Calculated properties

gas-phase abstraction Pt(MeCp)(CH3)3 + CF3 → Pt(cyclo[C(CH2)CHCHCHCH])(CH3)3 + CHF3 by PBE0-D3(BJ)//ωB97X-D3(BJ) (remark: the same calculation in ωB97M-V missed its lab check on transition metals' reaction enthalpies) → heat of reaction ΔH at 298 K -55.2 kJ/mol
initially adsorbate-free Si(111)-(2×2) with adatoms and rest atoms, bearing 3.9 adsorbed HBr per nm², periodic surface cell, 1.53 nm² in area by RPBE//r2SCAN+rVV10 (remark: a rebuilt layer, which a real surface needn't reach; r2SCAN+rVV10 missed its lab check on level shifts) → vacuum level offset between the modified and unmodified surfaces (modified minus unmodified), referenced to the bulk-like region of the slab 0.31 eV
the aqueous cleavage of the Ta-O bond of TaO(OH)2-OTaO(OH)2 (a cluster model of Ta2O5) by F⁻, 3 further explicit waters, etchant at 1 mol/L, a path on which the metal first binds the new group by LC-ωPBE-D3(BJ)/SMD//B3LYP-D4 (remark: this method missed its lab check; the change with temperature is unreliable; the metal has fewer neighbors than in many solids, so may react far more easily than its film; the metal may hold too few waters; ωB97M-V's barriers on metals are below measured ones; forms with a further bridge, which can be much lower, were left out) → log10 of the pseudo-first-order Eyring rate constant per bond in s⁻¹ at 80 °C and 1 mol/L etchant 3.3
Ruddlesden-Popper-type Sr₄Hf₃O₁₀, (001) epilayer, biaxial strain 0%, SG P21/c, ideal R-P axes, a ≤ b by PBEsol on r2SCAN+rVV10 geometries (remark: this method missed its lab check; the Ruddlesden-Popper cell can't hold tilts that may lower it) → a-axis high-frequency permittivity ε_∞ 4.28, electronic dielectric constant ε_∞ along b 4.28, ε^∞_cc 4.26
V_Se+Cl near the a-HfO₂/1L-WSe₂ interface, within 1L WSe₂, 1.6 Å away from interface no. 1 by HSE06+D3(BJ) (remark: one site in one model; one charge is only metastable; its depth differs with its charge; this method missed its lab check) → (-2/-3) charge transition level above the VBM of monolayer WSe₂ 1.77 eV
HfZrO4 (space group Cmmm), interstitial Ag, with the pure elements as reservoirs by hybrid DFT (HSE06) (remark: a lower state may be missing; not checked against measurements) → defect formation energy at mid-gap 3.72 eV, equilibrium charge state for a mid-gap Fermi level 1 e, E_f(q = +3, E_F = E_VBM) -1.49 eV, E_f(q = +2, E_F = E_VBM) -0.47 eV, E_f(q = +1, E_F = E_VBM) 1.04 eV, E_f(q = -1, E_F = E_VBM) 10.38 eV
Mo(110) slab with a p(2×1) array of O adatoms in threefold-coordinated hollows (½ monolayer), surface Mo atom (bonded to O and 10 Mo, and to O of the adsorbate; 1.1 Å below the adsorbate-free surface's top heavy atom; one of 3 alike) beside reacted Ti(OiPr)4 (split into C9H21O3Ti (on Mo and O) and C3H7O (on Mo)), surface coverage 0.55 nm⁻² by r2SCAN on r2SCAN+rVV10 geometries (remark: other products may be lower) → Bader atomic charge q(Mo) in the electronic ground state 0.62 e, q_Bader(Mo) with the core hole (hole charge included) 0.17 e, CLS_max − CLS_min for Mo 3d5/2 over like atoms (initial state) 0.09 eV
a-In–Ga–Zn–O with cation ratio In:Ga:Zn = 3:2:1, In atom (bonded to 6 O; 3.21 Å from the defect) at an O vacancy holding two H (charge 0; as two H on metals; the missing O was bonded to 2 In and 1 Ga; nearest metals Ga at 2.0 Å, In at 2.0 Å, In at 2.2 Å, Ga at 3.2 Å and Ga at 3.4 Å) by LAK on r2SCAN geometries (remark: such values missed their lab check, which had only other elements; a learned potential made the glass) → ¹¹⁵In C_Q -231 MHz
the aqueous cleavage of the Si-O bond of SiF-O at a corner of the prism Si6O9, on the edge between its two triangles, whose other corners bear H (a cluster model of SiO2) by H3PO4, 3 further explicit waters, etchant at 1 mol/L, associative path by LC-ωPBE-D3(BJ)/SMD//B3LYP-D4 (remark: this method missed its lab check; the vibrations don't confirm a saddle) → Gibbs free energy barrier at 25 °C (largest rise from the reactants or any preceding minimum) 65.0 kJ/mol, log10 of the pseudo-first-order Eyring rate constant per bond in s⁻¹ at 25 °C and 1 mol/L etchant 1.4
copper dialuminide (CuAl₂) (space group I4/mcm, tetragonal), randomly distributed B interstitials, 11.9 defects per 100 lattice sites by DFT-PBEsol (remark: the interstitials may not be on their most stable site) → density of states at the Fermi level 0.28 states/(eV atom)
4H-carborundum, O–Si defect pair (Oᵢ–Si_C), C_k site, net magnetic moment 1 μB when the charge is +1 and 0 μB when it is 0 by HISS (remark: one charge is never the lowest (negative U); such values missed their lab check) → emission bandwidth at 0 K for electron capture by a center of charge +1 0.49 eV, emission FWHM at 0 K for hole capture in charge state 0 0.40 eV
bare W(110) surface, reaction Cl* + AlMe2* → AlMe2Cl (ligand's removal by a reducing agent's fragment; following AlMe2Cl → AlMe2* + Cl*; the grafted Al is bonded to four W of the surface), slab model with a 1.13 nm² lateral cell by rev-vdW-DF2//r2SCAN+rVV10 (remark: not checked against measurements; the starting surface has a lower form) → ΔE_rxn (separated products) 2.40 eV, ΔE(ads. products), pre-desorption reaction energy 0.38 eV, energy needed to release the adsorbed product into the gas phase 2.01 eV
Si dangling bond back-bonded to three Si atoms near the SiO₂/Si(001) interface (model 3), 0.8 Å into the Si from interface 2, total charge 0, reaction: Si• + HF → Si-F + H by hybrid DFT (HSE06) (remark: one path at one site in one model; the released atom ends up bonded, not free; the products have a lower arrangement; not checked against measurements) → E_TS − E_FS 1.35 eV, energy change of the reaction (products minus reactants) -0.25 eV
aqueous species Co(C₂H₈N₂)₃²⁺, octahedral, quartet, ligand bound by 6 amine N; ligand, in any protonation state: ethylenediamine by B3LYP-D4/C-PCM with no outer waters → Co–N(amine) bond length 2.192 Å
the reaction SiI3N(CH3)2* → N(CH3)2* + SiI3* on Mo/Si-terminated tetragonal MoSi2(110) by rev-vdW-DF2 (remark: this method missed its lab check) → transition-state energy relative to the adsorbed reactant 1.08 eV, transition-state energy relative to the gas-phase reactant -1.80 eV
gallium(III) nitride (GaN), S–Li defect pair (SN–LiGa), charge 0, spin 1/2, about Cs symmetry, nucleus: Ga with 4 N at 1.93 to 1.94 Å, 1.94 Å from the atom with the most spin, mean of 2 alike by hybrid DFT (HSE06) (remark: the isotropic part lacks core polarization) → ⁶⁹Ga principal hyperfine coupling constant (smallest in magnitude) -100 MHz, gallium-69 hyperfine parameter along the principal axis of second-strongest coupling -101 MHz, largest-magnitude principal value of the ⁶⁹Ga hyperfine tensor -103 MHz
gaseous CHF2CHF, name: 1,2,2-trifluoroethyl radical by G0W0@ωB97X-D3(BJ)//ωB97X-D3(BJ) (remark: not checked against measurements) → binding energy of occupied level 13, counted from the highest, with levels of like energy grouped 22.3 eV, binding energy of occupied level 14, counted from the highest, with levels of like energy grouped 25.2 eV, binding energy of occupied level 15, counted from the highest, with levels of like energy grouped 25.7 eV, binding energy of occupied level 16, counted from the highest, with levels of like energy grouped 37.7 eV, binding energy of occupied level 17, counted from the highest, with levels of like energy grouped 39.3 eV
WS2 (space group P63/mmc), 2H polytype, in tension along [2-1-10], other stresses relaxed by r2SCAN+rVV10 (remark: the structure may change to another form before the highest stress) → E_strain at tensile strain ε = 20% 306.2 meV/atom, E_strain at tensile strain ε = 22.5% 359.0 meV/atom, E_strain at tensile strain ε = 25% 410.1 meV/atom
CH₃CHCHC(CH₃)O(a) → CH₃CCHC(CH₃)O(a) + H(a) on the Al-terminated (100) face of NiAl by harmonic transition-state theory on r2SCAN+rVV10//rev-vdW-DF2 (remark: the same calculation in rev-vdW-DF2 missed its lab check on barriers) → log10 of the forward rate constant in s⁻¹ at 200 °C 0.9, log10 of the forward rate constant in s⁻¹ at 300 °C 3.1, log10 of the forward rate constant in s⁻¹ at 400 °C 4.7, log10 of the reverse rate coefficient in s⁻¹ per surface site at 300 °C, for unit coverages of the reacting species 2.3, log10 of the reactive uptake coefficient per gas-surface collision at T = 300 °C 0.0
iridium dioxide (IrO₂) (space group P4₂/mnm, tetragonal), bound Cl–vacancy pair, with the vacancy on the Ir site,, chlorine with 4 O in its first coordination shell by RPBE on rescaled r2SCAN geometries (remark: not checked against measurements) → ZPE-uncorrected E_bind(Cl_i–vacancy) with attraction taken as positive 3.30 eV, Cl–vacancy binding energy (relative to interstitial Cl, positive for attraction, with r2SCAN ZPE correction) 3.31 eV
cobalt disilicide (CoSi₂) (space group Fm3̄m, cubic), interstitial Sb (Sbᵢ) by PBEsol on r2SCAN geometries (remark: not checked against measurements; a lower, disordered structure isn't counted; it pushes an atom of Co off its site) → dissolution energy of Sb, referenced to bulk Sb 3.52 eV
α-cristobalite SiO2(101) with 4.9 single silanols per nm², reaction O-H* + AlH3(NEtMe2) → O-AlH2(NEtMe2)* + H2 (first ligand exchange), 1.63 nm² cell by r2SCAN+rVV10 (remark: charges from the smooth valence density) → transition-state Bader charge of the reacting aluminum atom 2.26 e
β-ZrF₄(100) with one added ZrF₄ unit, ligand transfer F* + TiCl4 → Cl* + TiFCl3, which hands Cl to the added Zr atom (originally bonded to 6 F; already with 1 Cl in place of as many F), periodic surface cell, 1.54 nm² in area by RPBE//r2SCAN+rVV10 (remark: not checked against measurements) → pre-reaction adsorption energy, negative for a bound state 1.02 eV, ΔE_rxn (separated reactants → separated products) 0.14 eV, final-state energy before desorption, relative to the separated reactants 0.54 eV, energy of the desorbed gaseous product relative to its adsorbed state -0.40 eV
interstitial Ga near the interface of amorphous SiO₂ on amorphous InGaZnO₄ (model 2), depth 0.9 Å in amorphous InGaZnO₄ measured from interface 2, bonds to 5 O in the +3 charge state and to 3 O and 1 Si in the +1 state by hybrid DFT (HSE06) (remark: one site in one model; one charge is only metastable; not converged with the cell's size; an unsure charge correction; its depth differs with its charge; this method missed its lab check) → +3/+2 trap level above the valence band edge of amorphous InGaZnO₄ 4.79 eV, CTL (+3/+2) depth below the a-InGaZnO₄ CBM -2.16 eV, +3/+2 trap level above the valence band edge of amorphous SiO₂ 5.52 eV, CTL (+3/+2) depth below the a-SiO₂ CBM 1.95 eV
initially bare ZrN(100), after adsorbing 14.3 Cl per nm², reaction HCl(g) → Cl(surface) + 1/2 H2(g), 0.84 nm² cell by rev-vdW-DF2//r2SCAN+rVV10 (remark: not checked against measurements; a rebuilt layer, which a real surface needn't reach; its electronic state is in doubt; the slab may be too thin; this coverage is unstable against its neighbours, or a lower structure was missed) → average reaction energy from zero to this coverage -1.28 eV
β-gallia, Mg–Ge defect pair (MgGa–GeGa), charge +1, spin 1/2, on the Ga site with 4 O at a mean 1.84 Å and the Ga site with 6 O at a mean 2.00 Å, about C1 symmetry, nucleus: Ga with 4 O at 1.82 to 1.91 Å, 3.25 Å from the atom with the most spin by PBEsol on HSE06 geometries → integrated spin magnetization in the atom's Voronoi volume -0.002 electrons
Sr/Si co-substituted AlN in the layered hexagonal phase, kept flat, with cation-site fractions of 12.5% and 12.5%, respectively, relaxed lattice parameters and positions (zero stress), one Al₃₆Sr₆Si₆N₄₈ SQS, no configurational averaging by HSE06 on r2SCAN+rVV10 geometries (remark: this method missed its lab check) → theoretical energy gap (counting any defect levels) 3.2 eV
a free-standing (-111) film of 6 cation layers cut from monoclinic (P21/c) ZrO2, bare, doped with 1 Ce for Zr per 44 Å² cell, dopants in the second cation layer by one-shot HSE06 on r2SCAN+rVV10 orbitals and geometries (remark: the same calculation in r2SCAN+rVV10 missed its lab check) → Ce segregation energy relative to the film center, negative when favorable -0.018 eV per Ce
N₂ on Rh(111) + 2.5 Me-amd/nm² precoverage, 1.57 nm² cell, Me-amd: N,N'-dimethylacetamidinate by RPBE//rev-vdW-DF2 (remark: the same calculation in rev-vdW-DF2 missed its lab check on clean surfaces) → energy of adsorption (negative = exothermic) -0.08 eV
a-InZnO (In:Zn = 1:2), In atom (bonded to 5 O; 2.86 Å from the defect) at an O vacancy (charge +2; the missing O was bonded to 1 In and 3 Zn; nearest metals Zn at 2.0 Å, Zn at 2.1 Å, Zn at 2.5 Å, In at 2.8 Å and In at 2.9 Å) by LAK on r2SCAN geometries (remark: such values missed their lab check, which had only other elements; a learned potential made the glass; includes a lasting rearrangement of the glass; the sign means little, as η is near 1) → ¹¹⁵In C_Q -160 MHz
MgZn3Se4 (space group P-43m), interstitial Ni, an ordered alloy by DFT (r2SCAN) (remark: a lower state may be missing) → number of unpaired electrons in the +2 charge state 2, number of unpaired electrons in the +1 charge state 1, number of unpaired electrons in the 0 charge state 0.0, μ_Ni in the PAW sphere at defect charge state q = +2 1.35 μB, μ_Ni in the PAW sphere at defect charge state q = +1 0.79 μB
Br-exchanged β-Si₃N₄(101̄0) (initially 4.5 NH₂ and 4.5 NH per nm², 4.5 NH₂ per nm² replaced by Br), periodic surface cell, 1.32 nm² in area by r2SCAN+rVV10 → avg. Bader partial charge, added Br on 1 Si -0.72 e, average Br-Si distance for added Br with 1 bonded Si neighbors 2.255 Å